TiNb2Mn3(110) slab [P4/mmm, no. 123], 8.5 Å film
functional: PBEsol
surface energy: 2.88 J/m2

rock-salt americium phosphide(110) slab, 11.9 Å film
functional: PBEsol
spin polarisation near the Fermi level: 98.06 %
largest spin moment on one atom: 5.956 μB

Ag2Al(110) slab [C2/c, no. 15], 8.2 Å film
functional: r²SCAN
remark: doubtful: a label or description may not fit the structure that was computed
surface energy: 1.11 J/m2

TiV2(10-10) slab [P63/mmc, no. 194], 8.7 Å film
functional: LDA
work function: 4.17 eV

In7P2Sb5 [Cm, no. 8], neutral V(Sb) center (site 1 of 5), 42-atom cell, from the pure elements
functional: r²SCAN
formation energy: 2.32 eV

Sc3Si5 [P31m], neutral Si interstitial, 24-atom cell, Sc-rich
functional: LDA
remark: doubtful: it includes the strain energy of another functional's geometry
formation energy: 2.48 eV

Pt2GeSi [Pmma, no. 51]
functional: PBEsol
volume: 15.0 Å³/atom

RhAuGa3 [C2/m, no. 12]
functional: r²SCAN
density of states within about 0.2 eV of the Fermi level: 0.341 states/eV per atom

LaZnSi [P63/mmc, no. 194], Li(Zn) center, 1 in 12
functional: r²SCAN
lattice constant a: 4.232 Å
lattice constant c: 17.53 Å
mean distance from the doped site to its 3 nearest neighbours: 2.483 Å
change in volume per atom: 0.240 %

Mg2Ge2Se2STe3 [Cm, no. 8]
functional: r2SCAN+rVV10
remark: doubtful: it includes the strain energy of another functional's geometry
formation energy: -0.45 eV/atom

RuGeSi(001) slab [P4/nmm, no. 129], 21.5 Å film
functional: mBEEF
density of states within about 0.2 eV of the Fermi level: 0.327 states/eV per atom

K4Ca4AsP3 [I4mm]
functional: MACE-MPA-0 (machine-learned potential)
formation energy: -0.81 eV/atom

Fe6PdNi5(010) slab [Cmmm, no. 65], 5.3 Å film
functional: MACE-MPA-0 (machine-learned potential)
surface energy: 2.36 J/m2

Cd2STe [I-42d]
functional: HSE06
density: 5.314 g/cm³
mean distance to the nearest neighbour: 2.634 Å
lattice constant a: 6.227 Å
lattice constant c: 12.40 Å
mean distance from S to its 4 nearest neighbours: 2.571 Å

ZrNi2Si2 [P4/nmm]
functional: PBEsol
density of states within about 0.2 eV of the Fermi level: 0.444 states/eV per atom

FeRh2Pt9 [P4/mmm, no. 123], Ru(Fe) center, 1 in 4
functional: r²SCAN
lattice constant a: 3.910 Å
lattice constant c: 11.69 Å
mean distance from the doped site to its 12 nearest neighbours: 2.756 Å
change in volume per atom: 0.338 %